At the TASK on r2SCAN geometries level, heavily Bi-doped GaN (P6₃mc) at a doping level of 6.1×10²⁰ cm⁻³ (1.39% of N replaced) (regularly spaced neutral dopants, constrained to the pristine r2SCAN cell, no SO coupling) (remark: not checked against measurements) shows a calculated E_g (undoped host) of 2.982 eV.
At the rev-vdW-DF2 level, adsorbed H2O on CoAl(110) (mixed Al/Co termination, AlCl precoverage 6.6 nm⁻²) (cell cross-section 0.91 nm^2) (remark: an adsorbed state may be short-lived) shows a minimum adsorbate–surface O–Co distance of 2.20 angstrom and a maximum O-H bond length within the adsorbate of 0.99 angstrom.
At the HSE06 ΔSCF on r2SCAN+rVV10 geometries level, a Cl atom (bonded to Mo; 4.0 Å above the adsorbate-free surface's top heavy atom) of intact adsorbed MoOCl4 on clean m-HfO2(-111) (areal coverage of 0.76 per square nanometer) (remark: not checked against measurements; less sure, as electrons probably drifted into a level that the hole pulls down) shows a Cl 2p3/2 binding energy shift relative to Cl bonded to Mo in gas-phase MoOCl4 of -1.92 eV.
At the r2SCAN+rVV10 level, the band of the rock of SiH2 bonded to three Ir (mixed with the symmetric Ir-Si stretch of SiH2 bonded to three Ir; one mode per cell) at the reacting site before the step SiH3* → SiH2* + H* (earlier: SiH4 dissociates at its bond to H) on bare Ir(111) (1.0 nm² cell) (remark: not checked against measurements; one H had left the Si atom beforehand, which the equation doesn't show) shows an IR intensity per cell with the field normal to the surface of 7.9 km/mol.